a-LaAlO<sub>3</sub>, one Ne atom, most stable location in one simulation box, center-to-nearest-atom distance in undisturbed glass: 2.4 Å, shortest contact: Ne···O 2.60 Å; r2SCAN on r2SCAN+rVV10 geometries (remark: not checked against measurements; a learned potential made the glass); ΔE<sub>sol</sub> (free gas → dissolved state, negative if exothermic) 0.30 eV
Ta (space group Im-3m), B trapped at a vacancy, B coordination: 9 Ta, incl. E<sub>f</sub>(vacancy), B source: B<sub>2</sub>H<sub>6</sub>, H<sub>2</sub> released; DFT-r2SCAN (remark: not checked against measurements); E<sub>sol</sub> (no ZPE) 1.96 eV; ZPE-corrected solution energy 1.56 eV
CTi (space group Fm-3m), Ti-site vanadium; RPBE on r2SCAN geometries (remark: not checked against measurements); solution energy of V relative to bulk V and bulk Ti 0.67 eV
NbSi<sub>2</sub> (space group P6<sub>2</sub>22), Si-site Sb (Sb<sub>Si</sub>); optB86b-vdW on r2SCAN geometries (remark: not checked against measurements); solution energy of Sb relative to bulk Sb and bulk Si 1.45 eV
Ni (space group Fm-3m), interstitial B, ferromagnetic, most stable site, B next to 6 Ni, B taken from B2H6 with release of H2; RPBE (remark: this method missed its lab check on heats of solution); E<sub>sol</sub> (no ZPE) 0.27 eV; ZPE-corrected solution energy -0.04 eV
extra Ni atom in organosilicate glass (SiCOH) with one methyl group to three Si, charge state +1, E<sub>F</sub> at midgap, averaged over the lowest-energy site of each cell; r2SCAN+rVV10 on r2SCAN geometries (remark: not checked against measurements; the glass is a bond-switching model); solution energy referenced to bulk Ni 2.62 eV; solution energy relative to a free Ni atom -2.22 eV
Nb interstitial in a-NbN, geometry-optimized from the largest cavities, site average; DFT-r2SCAN (remark: not checked against measurements; a learned potential made the glass; an estimate, as the glass settled further at some sites; the glass settled further at some sites); solution energy referenced to bulk Nb -0.18 eV
NW (space group Pm-3m), N-site Pd (Pd<sub>N</sub>), chemical potentials bounded by the elemental phases or spontaneous vacancy formation, competing compounds not considered; PBEsol on r2SCAN geometries (remark: not checked against measurements); solution energy of Pd under W-rich conditions, relative to bulk Pd 2.98 eV; solution energy of Pd under N-rich conditions, relative to bulk Pd 4.08 eV
Ni3Si (space group Pm-3m), P trapped at a vacancy of Si, P next to 12 Ni, including the vacancy's formation, P taken from P2 gas, removed Si referred to the pure element; DFT-r2SCAN (remark: not checked against measurements); E<sub>sol</sub> (no ZPE) -0.31 eV; ZPE-corrected solution energy -0.30 eV
Al<sub>2</sub>Au (space group Fm-3m), Al-site Li (Li<sub>Al</sub>), chemical potentials bounded by the elemental phases or spontaneous vacancy formation, competing compounds not considered; DFT-r2SCAN (remark: not checked against measurements); solution energy of Li under Au-rich conditions, relative to bulk Li -0.48 eV; solution energy of Li under Al-rich conditions, relative to bulk Li 0.24 eV
CNb (space group Fm-3m), C-site Pt (Pt<sub>C</sub>); optB86b-vdW on r2SCAN geometries (remark: not checked against measurements); solution energy of Pt relative to bulk Pt and diamond 3.31 eV
IrAl (space group Pm-3m), I trapped at a vacancy of Al, I next to 8 Ir and 6 Al, including the vacancy's formation, I taken from HI with release of H2, removed Al referred to the pure element; PBEsol on rescaled r2SCAN geometries (remark: not checked against measurements; the real crystal is probably full of vacancies, unlike this ideal one); E<sub>sol</sub> (no ZPE) 7.33 eV; ZPE-corrected solution energy (ZPE from r2SCAN) 7.35 eV